| compound | symmetry | method | result |
|---|---|---|---|
| Pb2NbRuO6 | P4/mmm, #123 | GGA-PBE | elastic tensor component C13 99.17 GPa; elastic tensor component C33 318.3 GPa; elastic tensor component C44 44.02 GPa; maximum local spin moment 0.661 μB |
| Mg4S2SeTe | P3m1, #156 | GGA-PBE | elastic tensor component C13 32.45 GPa; elastic tensor component C33 68.10 GPa; elastic tensor component C44 14.14 GPa; Poisson's ratio (Voigt–Reuss–Hill average) 0.343; longitudinal sound speed in the polycrystalline material 4.813 km/s; speed of sound (shear waves, polycrystal) 2.350 km/s |
| Li7Ag2N3 | R-3m, #166 | GGA-PBE | elastic tensor component C13 21.79 GPa; elastic tensor component C33 220.9 GPa; elastic tensor component C44 23.22 GPa |
| LuGaAl2O6 | R3, #146 | GGA-PBE | elastic tensor component C13 94.04 GPa; elastic tensor component C33 276.7 GPa; elastic tensor component C44 76.43 GPa; Poisson's ratio (Voigt–Reuss–Hill average) 0.296; longitudinal sound speed in the polycrystalline material 6.763 km/s; speed of sound (shear waves, polycrystal) 3.638 km/s |